Q: What does r2SCAN+rVV10 give for the reaction Ga(C2H5)3(g) → Ga(C2H5)2* + C2H5* (dissociative adsorption; Ga(C2H5)2 goes to the Sb atom and C2H5 to the In atom) at two bonded surface atoms (bare In and bare Sb) on clean InSb(110) (1.80 nm² cell)?
A: The q_Bader of the reacting Sb atom at the TS is -0.62 e, the q_Bader of the reacting In atom at the TS is 0.63 e, the q_Bader of the reacting Ga atom at the TS is 1.07 e and the q_Bader of the reacting C atom at the TS is -0.36 e.

Q: What does r2SCAN meta-GGA give for the Co_Ga defect in beta-Ga2O3 (charge 0, on the Ga site with 6 O at 1.94 to 2.07 Å, atom: Ga with 4 O at 1.84 to 1.88 Å, 3.4 Å from the defect) (remark: the ground state's spin is unsure)?
A: The ground-state q_Bader(Ga) is 1.91 e and the change in Ga Bader charge relative to the perfect crystal is 0.00 e.

Task: estimate the TASK result for a regular As-As bond with added H and OH near the interface of Al2O3 on As-terminated In0.5Ga0.5As(001) (1.2 Å into the In0.5Ga0.5As from interface 1, the upper As-terminated (001) face of In0.5Ga0.5As against Al2O3) (remark: one site in one model; a metastable level in HSE06; a lower structure may be missing; the same calculation in HSE06 missed its lab check).
Answer: thermodynamic charge transition level ε(-1/-2) referenced to the In0.5Ga0.5As valence band maximum 0.15 eV

Q: What does PBEsol ΔSCF on r2SCAN+rVV10 geometries give for a surface Ga atom (bonded to 4 N, and to Al of the adsorbate; 1.1 Å below the adsorbate-free surface's top heavy atom) beside reacted AlCl3 (split into AlCl2 (on Ga and N) and Cl (on Ga)) on clean GaN(10-10) surface (coverage 1.01 × 10¹⁴ cm⁻²) (remark: its lab check passed, but had no case like this; its calibration, in a metal, may not carry over; other products may be lower)?
A: The binding energy E_b of the gallium 2p3/2 level with respect to the vacuum level of the surface without adsorbates (calibrated to one measured line) is 1121.69 eV.

Task: estimate the r2SCAN-D4/SMD//B3LYP-D4 result for the aqueous cleavage of the Si-N bond of SiF3-N(SiH3)2 (a cluster model of silicon nitride) by water (no further explicit waters, etchant at 1 mol/L, associative path) (remark: this method missed its lab check).
Answer: G(product complex) − G(separated reactants) at 25 °C -19.3 kJ/mol

Q: What does GGA-PBEsol give for the band of the umbrella of GeH3 bonded to Ge (one mode per cell) at the reacting site after the step Ge2H6(g) → Ge2H5* + H* (at the two atoms of one dimer (bare Si and bare Ge)) on Si(001)-(2×1) surface terminated with hydrogen except at the reaction site (in-plane cell area of 2.4 nm²) (remark: not checked against measurements; the product may have lower forms)?
A: The out-of-plane IR intensity per cell is 1.5 km/mol.

Q: What does DD-PBE0 on HSE06 geometries give for the F_O–Ti_Hf pair in orthorhombic HfO2 (hafnium oxide) [Pca21] (charge +2, spin 1/2, on the O site with 3 Hf at a mean 2.10 Å, about C1 symmetry, nucleus: O with 3 Hf at 2.01 to 2.20 Å, 4.98 Å from the atom with the most spin) (remark: the electron may be partly the host's own)?
A: The a_iso(¹⁷O) is -2.81 MHz, the anisotropic ¹⁷O hyperfine coupling constant b (A∥ = a + 2b) is -2.90 MHz, the ¹⁷O quadrupolar coupling constant C_Q is 1.75 MHz and the spin density integrated over the atom's Voronoi cell is 0.016 electrons.

Q: What does r2SCAN on r2SCAN+rVV10 geometries give for a Ti atom (in C4H13N2OTi; bonded to O and 2 N, and to O of the surface) of the adsorbed product of the step O-Ti(NMe2)3* + OH → O-Ti(NMe2)2(OH)* + NMe2 (earlier: Ti(NMe2)4 binds at O-H and loses NMe2 as HNMe2) on hydroxylated anatase TiO2(001) surface (4.7 terminal OH/nm²) (coverage 0.78 × 10¹⁴ cm⁻²) (remark: the real surface's full reconstruction is left out; the product may have lower forms)?
A: The Bader atomic charge q(Ti) in the electronic ground state is 2.11 e, the Bader charge of Ti with the core hole (hole charge included) is 1.87 e and the increase in the adsorbate's Bader electron population with the core hole (an overestimate of the charge transfer) is 0.23.

Q: What does HSE06 on r2SCAN geometries give for an O atom (bonded to 2 In and 2 Zn; 2.91 Å from the defect) at an O vacancy (charge 0; the missing O was bonded to 2 In and 2 Zn; nearest metals Zn at 1.7 Å, In at 1.8 Å, In at 2.1 Å, Zn at 2.3 Å and Zn at 3.0 Å) in indium zinc oxide (amorphous, 1 In per 1 Zn) (remark: such values missed their lab check; a learned potential made the glass)?
A: The NQCC C_Q for ¹⁷O is 3.62 MHz.

Task: estimate the G0W0 from r2SCAN + r2SCAN relaxation energies result for interstitial Co in InAl3P4 [P-43m] (an ordered alloy) (remark: a lower state may be missing; less sure for a partly filled d or f shell; the host's gap may be too narrow; not converged with the cell's size; not checked against measurements).
Answer: acceptor ionization energy (0/-) 2.27 eV

Q: What does LC-ωPBE-D3(BJ)/SMD//B3LYP-D4 give for the acidic hydrolysis of the Si-Si bond of SiHF2-SiH3 (Si cluster model) by H3O⁺(aq) (microsolvated by 3 extra waters, 1 mol/L etchant, associative route) (remark: this method missed its lab check; probably too high, as the hydronium must stay beside the bond)?
A: The Gibbs free energy of activation ΔG‡ at 25 °C for the greatest climb from the reactants or any previously reached minimum is 163.2 kJ/mol and the log10 of the pseudo-first-order Eyring rate constant per bond in s⁻¹ at 25 °C and 1 mol/L etchant is -15.8.

Task: estimate the HSE06 on r2SCAN geometries result for an In atom (bonded to 5 O; to 6 O without the defect; 2.49 Å from the defect) at an O vacancy (charge +2; the missing O was bonded to 2 In and 1 Ga; nearest metals In at 2.1 Å, Ga at 2.2 Å, In at 2.5 Å, In at 2.9 Å and In at 3.1 Å) in indium gallium oxide (amorphous, 1 In per 2 Ga) (remark: such values missed their lab check, which had only other elements; a learned potential made the glass; includes a lasting rearrangement of the glass).
Answer: C_Q(¹¹⁵In) 338 MHz

Task: estimate the harmonic transition-state theory on optB88-vdW//rev-vdW-DF2 result for the reaction CHCHCH* → C2H2* + CH* on Al-terminated NiAl(100) (remark: the same calculation in rev-vdW-DF2 missed its lab check on barriers; a much lower path may exist).
Answer: log10 of the forward rate constant in s⁻¹ at 200 °C -7.8, log10 of the forward rate constant in s⁻¹ at 300 °C -4.2, log10 of the forward rate constant in s⁻¹ at 400 °C -1.6 and log₁₀(k_−1/s⁻¹), reverse step, per site with θ = 1 for each reacting adsorbate, T = 300 °C -2.9

Q: What does PBEsol on r2SCAN geometries give for the Cd_Zr defect in cubic ZrN (zirconium nitride) [Fm-3m] (chemical potentials bounded by the elemental phases or spontaneous vacancy formation, competing compounds not considered) (remark: not checked against measurements)?
A: The dissolution energy of Cd from bulk Cd (Zr-rich) is 4.54 eV and the dissolution energy of Cd from bulk Cd (N-rich) is 1.57 eV.

Task: estimate the r2SCAN meta-GGA result for NbP [I41md] (NbAs-type structure, in tension along [001], other stresses relaxed).
Answer: lateral strain ε_lat parallel to [100] at 1% axial extension -0.2 %, lateral strain ε_lat parallel to [100] at 2.5% axial extension -0.6 %, lateral strain ε_lat parallel to [100] at 5% axial extension -1.2 %, lateral strain ε_lat parallel to [100] at 7.5% axial extension -1.8 %, lateral strain ε_lat parallel to [100] at 10% axial extension -2.4 % and lateral strain ε_lat parallel to [100] at 12.5% axial extension -2.9 %

Q: What does PBEsol on HSE06 geometries give for N on O's site next to interstitial Cu in alpha-Al2O3 [R-3c] (charge -1, spin 1/2, about C1 symmetry, nucleus: O with 4 Al at 1.81 to 2.08 Å and 1 Cu at 2.29 Å, 2.08 Å from the atom with the most spin) (remark: this charge is never the stable one)?
A: The a_iso(¹⁷O) is -131 MHz, the anisotropic ¹⁷O hyperfine coupling constant b (A∥ = a + 2b) is -11.0 MHz, the ¹⁷O quadrupolar coupling constant C_Q is 1.90 MHz and the spin density integrated over the atom's Voronoi cell is 0.081 electrons.

Task: estimate the LAK with a full core hole on r2SCAN geometries result for an O atom (of a hydroxyl; neighbours Ga at 1.89 Å (which has 5 O), Zn at 1.93 Å (4 O); H at 0.995 Å; 0.99 Å from the defect) at interstitial H (charge +1; as a hydroxyl; nearest metals Ga at 2.3 Å, Zn at 2.4 Å, Ga at 2.8 Å, In at 3.1 Å and Zn at 3.2 Å) in amorphous In-Ga-Zn oxide (In:Ga:Zn = 4:2:3) (remark: such values missed their lab check; a learned potential made the glass).
Answer: O K-edge XAS onset shift vs. the same atom in the defect-free structure 1.37 eV and E_centroid(with defect) − E_centroid(without defect) for the same atom's O K-edge absorption 0.74 eV

Q: What does PBEsol on rescaled r2SCAN geometries give for a freestanding 1.75-nm-thick (100)-oriented thin film of cubic CoSi (cobalt silicide) [P213] (ordered adsorption of 5.2 O atoms per nm² on the upper surface of a film 32 atomic layers thick, both surfaces ending in Co/Si and cut 0.87 Å above the next Co/Si layer, current flow at 300 K along the in-plane <100> direction that conducts better) (remark: not checked against measurements)?
A: The ballistic electrical conductance per unit width with a rigid -0.2 eV shift of the Fermi level is 4.68 G₀/nm, the ballistic electrical conductance per unit width with a rigid -0.1 eV shift of the Fermi level is 3.85 G₀/nm, the ballistic electrical conductance per unit width with a rigid +0.1 eV shift of the Fermi level is 4.29 G₀/nm and the ballistic electrical conductance per unit width with a rigid +0.2 eV shift of the Fermi level is 4.11 G₀/nm.

Q: What does CCSD(T)//ωB97X-D3(BJ) give for the gas-phase dissociative electron attachment e⁻ + SiMe3(OtBu) → SiMe3 + OtBu⁻ (remark: not checked against measurements)?
A: The reaction threshold energy from thermochemistry at 0 K is 3.27 eV.

Q: What does PBEsol on rescaled r2SCAN geometries give for a freestanding 1.19-nm-thick (111)-oriented thin film of cubic Au [Fm-3m] (5 layers of atoms, upper face decorated with ordered chlorine adatoms at an areal density of 6.8 nm⁻²)?
A: The density of states at the Fermi energy per conductor atom is 0.397 states/(eV atom).

Q: What does DD-PBE0 on HSE06 geometries give for the Mn_Hf defect in HfZrO4 (hafnium zirconium oxide) [Pc] (polar orthorhombic phase, Hf and Zr in alternate (001) planes, charge +1, spin 2, about C1 symmetry, nucleus: Hf with 7 O at 2.02 to 2.35 Å, 3.32 Å from the atom with the most spin) (remark: a state with opposed spins is lower; the ground state is unsure)?
A: The spin density integrated over the atom's Voronoi cell is 0.002 electrons.

Q: What does ωB97X-D3(BJ) give for the activated complex in the gas-phase protolytic reaction between TaH2Br3 and H2 that yields TaH3Br2 and HBr (on the singlet potential energy surface)?
A: The breaking tantalum–bromine bond distance is 2.89 angstrom, the Mayer bond order (MBO) of the Ta–Br bond being broken is 0.36, the interatomic distance of the H–H bond undergoing cleavage is 1.63 angstrom, the Mayer bond-order index for the dissociating H-H bond is 0.04, the Ta-H distance (forming bond) is 1.77 angstrom and the Mayer bond order (MBO) of the Ta–H bond being formed is 0.88.

Task: estimate the r2SCAN+rVV10 result for the reaction P-O + CH3OH → P-OCH3 + H-O of one molecule with one P-O bond in Si28B6P4O75 glass (a borophosphosilicate with Si, B and P in the atomic proportions 14:3:2) (single reactive P–O bond (1.58 Å, chosen for low TS energy), attacked P coordinated to 4 O, leaving O coordinated to 1 P and 1 Si, making 137° with the bond, in the post-reaction structure) (remark: the glass is a bond-switching model).
Answer: net atomic charge on the attacked P (Bader) 3.77 e, net Bader charge on the departing O -1.49 e, Bader charge on the O atom of the molecule -1.37 e and transferred-H Bader charge 0.68 e

Q: What does RPBE on rescaled r2SCAN geometries give for B bound to the Ta vacancy in tetragonal Ta4N5 (tantalum nitride) [I4/m] (B–N coordination number 3, E_f(V_Ta) included, reference states: rhombohedral α-B and elemental Ta) (remark: not checked against measurements)?
A: The energy of solution ΔE_sol (ZPE not included) is 2.69 eV.

Q: What does DD-PBE0 on HSE06 geometries give for the Al_Zr–Si_Zr pair in monoclinic ZrO2 (charge state 0, total spin 1/2, approximate point group C1) (remark: a lower, rearranged state exists)?
A: The total aluminum spin population is 0.00 electrons, the total oxygen spin population is 1.02 electrons, the total silicon spin population is -0.01 electrons and the total zirconium spin population is -0.02 electrons.

Q: What does LC-ωPBE-D3(BJ)/SMD//B3LYP-D4 give for the wet chemical oxidation of the Si-Ge bond in SiGe (cluster model Si(GeH3)(OH)2-GeH3) by HO2⁻ in water (4 additional explicit water molecules, 1 M etchant, stepwise oxidation) (remark: this method missed its lab check; the change with temperature is unreliable; ωB97M-V's barriers for Ge and SiGe are far above those from measured etch rates)?
A: The log10 of the pseudo-first-order Eyring rate constant per bond in s⁻¹ at 80 °C and 1 mol/L etchant is 3.5.

Q: What does PBE0-D3(BJ)/SMD//B3LYP-D4 give for the aqueous cleavage of the Si-O bond of Si(OH)3-OCH3 (a cluster model of deposited SiO2) by water (helped by H3PO4) (3 further explicit waters, etchant at 1 mol/L, associative path) (remark: this method missed its lab check)?
A: The Gibbs free energy of activation ΔG‡ at 25 °C for the greatest climb from the reactants or any previously reached minimum is 65.8 kJ/mol and the log10 of the pseudo-first-order Eyring rate constant per bond in s⁻¹ at 25 °C and 1 mol/L etchant is 1.3.

Q: What does r2SCAN meta-GGA give for β-Ga2O3 (C2/m) with Ta on 2.5% of the Ga sites (9.5×10²⁰ cm⁻³) (periodic array of neutral dopants, site beside 6 O, at the undoped r2SCAN lattice, site symmetry m, no spin-orbit coupling) (remark: not checked against measurements)?
A: The proportion of the CBM wavefunction residing on Ta is 3.4 % and the energy of the minority-spin conduction band edge relative to the majority-spin edge is 0.036 eV.

Task: estimate the rev-vdW-DF2 result for the band of the Si-N stretch of NH2 bonded to Si (mixed with the motion of the slab's own bonds; 4 modes per cell) at the reacting site before the step N-H* + Hf(MeCp)2Me(OMe) → N-Hf(MeCp)2(OMe)* + CH4 on β-Si3N4(0001) surface terminated with 6.0 NH2 and 6.0 NH per nm² (in-plane cell area of 1.5 nm²) (remark: not checked against measurements).
Answer: out-of-plane IR intensity per cell 80 km/mol

Q: What does GGA-PBEsol give for the band of the Hf-O stretch of O bonded to Hf and two Zn (mixed with the Zn-O stretch of O bonded to Hf and two Zn; skeletal bend at Zn bonded to four O; one mode per cell) at the reacting site after the step O-HfCl3* + H2O → O-HfCl2(OH)* + HCl (earlier: HfCl4 binds at O-H and loses Cl as HCl) on amorphous InGaZnO4 with 6.9 OH per nm² (1.2 nm² cell) (remark: one small patch, and a learned potential made the glass; other bonds also changed, which the equation doesn't show; the product may have lower forms)?
A: The average length of the bonds undergoing the stretching vibration is 1.962 angstrom.

Q: What does r2SCAN+rVV10 give for a single C atom on suspended single-layer h-BN containing a double vacancy (remark: barely checked against measurements)?
A: The ΔE_trap at the deepest site (relative to a pristine-sheet adatom, negative if trapped) is -8.25 eV.

Task: estimate the HSE06//r2SCAN+rVV10 result for the reaction NH2(surface) + 1/2 F2(g) → F(surface) + 1/2 N2(g) + H2(g) on NH2-functionalized reconstructed α-cristobalite SiO2(101) after replacing 2.5 NH2 per square nanometre with F (surface area of 1.63 nm² per cell) (remark: not checked against measurements; the surface is metastable, as it has a lower form).
Answer: coverage-averaged reaction energy, 0 → this coverage -2.65 eV